Crystal, Space group, Case, Theory, Remark, Result
cubic Y2O3, Ia-3, "Sc atom occupying an Y lattice site, charge +1, spin 1/2, on the Y site with 6 O at a mean 2.28 Å, about C1 symmetry, nucleus: O with 4 Y at 2.22 to 2.40 Å, 2.88 Å from the atom with the most spin", HSE06 hybrid DFT, -, principal ¹⁷O hyperfine value (smallest in size) 1.42 MHz; principal ¹⁷O hyperfine value (middle in size) 1.70 MHz; principal ¹⁷O hyperfine value (largest in size) -41.4 MHz; core-polarization part of the isotropic ¹⁷O hyperfine coupling 12.3 MHz
bare GaN(10-10), -, "surface Ga atom (bonded to 3 N, and to W of the adsorbate; level with the adsorbate-free surface's top heavy atom) beside intact adsorbed W(CO)6, coverage 1.01 per nm²", HSE06 ΔSCF on r2SCAN+rVV10 geometries, "its lab check passed, but had no case like this; its calibration, in a metal, may not carry over; at best metastable, as a reacted form is lower", "core-level Ga 2p3/2 binding energy (from the vacuum level of the adsorbate-free surface, calibrated to one measured line) 1122.55 eV"